DFT results

Within r²SCAN, KCuAsO4 in #82 is found to have a hole effective mass in the ab plane of 5.8 m0 and a hole effective mass along [001] of 10 m0. Within r²SCAN, W7Mo in #166 is found to have a plasma frequency ωp of 6.99 eV, a Fermi-surface rms average of vF of 8.80 ×10⁵ m/s, a product of resistivity and mean free path of 9.81 ×10⁻¹⁶ Ω m², a smallest principal plasma frequency of 6.99 eV, a largest principal plasma frequency of 6.99 eV and a ρ × λ (best axis) of 9.80 ×10⁻¹⁶ Ω m². C7H5IO in #14 was studied in r2SCAN+rVV10, where its EFG tensor eigenvalue Vzz for O equals -16.9 ×10²¹ V/m², its oxygen electric field gradient (EFG) asymmetry parameter equals 0.29, its abs(CQ) for O equals 10.5 MHz, its O NQR frequency ν_NQR (highest line) equals 3.09 MHz, its EFG tensor eigenvalue Vzz for I equals 107 ×10²¹ V/m² and its iodine electric field gradient (EFG) asymmetry parameter equals 0.14. Within r²SCAN, TlPuO3(SeO3) in #1 is found to have an E_hull of 154 meV/atom, an atomization energy per atom of 4.32 eV per atom, a theoretical density of 6.17 g/cm³ and a heat of formation with spin-orbit effects included of -1.580 eV per atom. BaAgSi3 in I4mm was studied in r²SCAN, where its cell volume per atom equals 21 Å³/atom. C6H3KN2O4 in Cc was studied in r2SCAN+rVV10, where its first-neighbor distance r(C–H) equals 1.08 Å, its first-neighbor distance r(O–H) equals 1.17 Å, its first-neighbor distance r(C–O) equals 1.23 Å, its first-neighbor distance r(C–N) equals 1.33 Å and its first-neighbor distance r(K–O) equals 2.67 Å. Co3CrS4 in #215 was studied in r²SCAN, where its theoretical density equals 4.07 g/cm³. Within r²SCAN, Li2AgPaS4 in #10 is found to have an effective electron mass in the b direction of 5.1 m0 and a [101]-direction electron mass of 6.2 m0. La4Ga6O15 in Ima2 was studied in r²SCAN, where its mean atoms-in-molecules (AIM) basin volume for La equals 18.5 Å³, its mean atoms-in-molecules (AIM) basin volume for Ga equals 8.4 Å³ and its mean atoms-in-molecules (AIM) basin volume for O equals 14.3 Å³. Within r²SCAN, AgAu5Zn4 in #123 is found to have a modulus of rigidity (G) of 20.9 GPa, a modulus of elasticity in tension of 59.5 GPa, a Poisson's ratio σ of 0.43, a theoretical density of 14.1 g/cm³, a bulk modulus of 133 GPa and an elastic anisotropy (universal index) of 12. Within r2SCAN+rVV10, (NH4)2TiF6 in #164 is found to have a heat of formation of -1.8 eV per atom. Within r²SCAN, Nb2V3Mo6 in C2/m is found to have a mean atoms-in-molecules (AIM) basin volume for Nb of 15.9 Å³, a mean atoms-in-molecules (AIM) basin volume for V of 11.7 Å³ and a mean atoms-in-molecules (AIM) basin volume for Mo of 17.0 Å³. TlPtIO6 in #149 was studied in r²SCAN, where its mean Bader charge on thallium atoms equals 0.90 e, its mean Bader charge on platinum atoms equals 1.66 e, its mean Bader charge on iodine atoms equals 3.43 e and its mean Bader charge on oxygen atoms equals -1.00 e. NaGaSiSe4 in Cmcm was studied in r2SCAN+rVV10, where its 4s-projected electron count per Ga site in the occupied bands equals 1.0, its band center ε_4s − E_VBM of occupied Ga states equals -7.41 eV, its 4p-projected electron count per Ga site in the occupied bands equals 1.7, its 3p-projected electron count per Si site in the occupied bands equals 2.2, its 4p-projected electron count per Se site in the occupied bands equals 4.6 and its band center ε_4p − E_VBM of occupied Se states equals -2.58 eV. La6IrGe2 in #189 was studied in r²SCAN, where its L* equals 76, its color coordinate a* equals 3, its CIELAB b* equals 2 and its C*ab equals 4. C7H4N2O2S2 in P21/c was studied in r2SCAN+rVV10, where its first-neighbor distance r(H–N) equals 1.03 Å, its first-neighbor distance r(C–H) equals 1.08 Å, its first-neighbor distance r(O–N) equals 1.23 Å, its first-neighbor distance r(C–N) equals 1.35 Å, its distance between nearest carbon atoms equals 1.38 Å and its first-neighbor distance r(C–S) equals 1.66 Å. YPd6Si4 in P-6m2 was studied in r²SCAN, where its modulus of rigidity (G) equals 56.8 GPa, its modulus of elasticity in tension equals 154 GPa, its Poisson's ratio σ equals 0.35, its theoretical density equals 8.29 g/cm³, its bulk modulus equals 172 GPa and its elastic anisotropy (universal index) equals 0.08. RbBi(SeO4)2 in R-3 was studied in HSE, where its calculated band-gap energy equals 4.8 eV. Ag2ZnGa3 in C2/m was studied in r²SCAN, where its ε1 at 633 nm equals -29 and its imaginary dielectric function ε2(633 nm) equals 20. SmZrF7 in #14 was studied in r²SCAN, where its average electron effective mass equals 9.30 m0. Mg2Co3Sb in #166 was studied in r²SCAN, where its modulus of rigidity (G) equals 61.9 GPa, its modulus of elasticity in tension equals 155 GPa, its Poisson's ratio σ equals 0.25, its theoretical density equals 6.26 g/cm³, its bulk modulus equals 105 GPa and its elastic anisotropy (universal index) equals 0.24. Within r²SCAN, AgSbSe2 in #166 is found to have an optical reflectivity R at 450 nm of 66 %, an optical reflectivity R at 550 nm of 60 %, an optical reflectivity R at 633 nm of 62 % and an optical reflectivity R at 650 nm of 63 %. Within r²SCAN, Mg3Pd4As in #166 is found to have a plasma frequency ωp of 4.60 eV, a Fermi-surface rms average of vF of 6.58 ×10⁵ m/s, a product of resistivity and mean free path of 16.3 ×10⁻¹⁶ Ω m², a smallest principal plasma frequency of 3.65 eV, a largest principal plasma frequency of 5.01 eV and a ρ × λ (best axis) of 14.4 ×10⁻¹⁶ Ω m². Within r²SCAN, RuPS in #14 is found to have a mean Bader charge on ruthenium atoms of 0.43 e, a mean Bader charge on phosphorus atoms of 0.09 e and a mean Bader charge on sulfur atoms of -0.52 e.